BaMnP₂O₇ in P2₁/c, temperature: 300 K by r2SCAN+U => upper cut-off frequency enclosing 50% of the integrated spectral thermal conductivity κ(ω) for 100 nm grains 48 1/cm, upper cut-off frequency enclosing 90% of the integrated spectral thermal conductivity κ(ω) for 100 nm grains 171 1/cm
IrIn₂ in Fddd by PBEsol + SOC => resistivity at 300 K with current parallel to a 40 μΩ·cm, ρb(300 K) 61 μΩ·cm, resistivity ρc at T = 300 K 65 μΩ·cm
Sr₄BiSbO in I4mm by r2SCAN+rVV10 => highest lattice vibrational frequency 390 1/cm, zone-center wavenumber νLO of the highest longitudinal mode 333 1/cm, DOS-weighted average phonon frequency ωav 128 1/cm, Debye characteristic temperature from the first moment of the phonon spectrum 246 K, max. phononic bandgap width 20 1/cm, zero-point energy 23.9 meV/atom
hexagonal GeSb2Te4 in R-3m, Te 3d5/2 core level by HSE => binding energy relative to the valence band maximum 569.49 eV
Cs₂PdAs₂ in Cmcm by r2SCAN and r2SCAN+rVV10 => high-frequency dielectric constant ε∞ 6.99, lattice contribution to the static dielectric constant 4.34, index of refraction (n) 2.64, optical anisotropy Δn 0.657, R (below Eg) 0.204, clamped-ion polarisability 26.4 Å³ per formula unit
rock-salt AgF in Fm-3m, holes by HSE06 + SOC => thermopower at 600 K for a doping level of 1e+18 cm⁻³ 891 μV/K, thermopower at 600 K for a doping level of 1e+19 cm⁻³ 692 μV/K, thermopower at 600 K for a doping level of 1e+20 cm⁻³ 494 μV/K, thermopower at 600 K for a doping level of 1e+21 cm⁻³ 295 μV/K
BeGeN₂ in Pna2₁ by r²SCAN => elastic tensor component C11 444 GPa, elastic tensor component C12 114 GPa, elastic tensor component C13 76.8 GPa, elastic tensor component C22 428 GPa, elastic tensor component C23 72.0 GPa, elastic tensor component C33 483 GPa
LaCr(PO₄)₂ in P3̄, temperature: 300 K by r2SCAN+U => median free path of the heat carriers 2.5 nm, median velocity of the phonons responsible for heat conduction 2.8 km/s, τ_median of heat-conducting phonons 0.92 ps
GaAl₇O₁₂ in R3̄, temperature: 600 K by r²SCAN => lattice heat conductivity 9.1 W/m-K, isotopically pure lattice thermal conductivity 9.1 W/m-K, κL at 100 nm grain size 6.6 W/m-K, lattice thermal diffusivity αL 2.1 mm²/s, constant-volume heat capacity 4.24 MJ/(m³ K), Cv-weighted anharmonic phonon linewidth as % of frequency 2.1
Ba₄InSbO₈ in Cmmm, conduction electrons by r2SCAN + SOC => thermopower at 600 K for a doping level of 1e+18 cm⁻³ -472 μV/K, thermopower at 600 K for a doping level of 1e+19 cm⁻³ -277 μV/K, thermopower at 600 K for a doping level of 1e+20 cm⁻³ -110 μV/K
BaSr₃O₄ in Cmmm by r²SCAN => Ba a-axis RMS displacement at 298 K 0.083 Å, RMS atomic displacement (Ba, b axis, 298 K) 0.082 Å, root-mean-square displacement of barium along the c axis at 298 K 0.083 Å, Sr a-axis RMS displacement at 298 K 0.082 Å, RMS atomic displacement (Sr, b axis, 298 K) 0.083 Å, root-mean-square displacement of strontium along the c axis at 298 K 0.082 Å
LaHf₂F₁₁ in Ibam by r²SCAN => La a-axis RMS displacement at 298 K 0.073 Å, RMS atomic displacement (La, b axis, 298 K) 0.072 Å, root-mean-square displacement of lanthanum along the c axis at 298 K 0.069 Å, Hf a-axis RMS displacement at 298 K 0.057 Å, RMS atomic displacement (Hf, b axis, 298 K) 0.061 Å, root-mean-square displacement of hafnium along the c axis at 298 K 0.085 Å